First-principles data

(111) face of silicon with every top atom singly terminated by hydrogen and a subsequent HF loading of 0.9 nm⁻², recoil ejection of SiF from the surface, SiF group with 3 Si–Si bonds to the solid and its Si at 1.63 Å below the outermost atom, launched as a whole with 9.024 eV along the outward normal, 1.15 nm² surface cell, T = 0 K, single trajectory by r2SCAN molecular dynamics → surface-normal KE of SiF at 121.26 fs 0.41 eV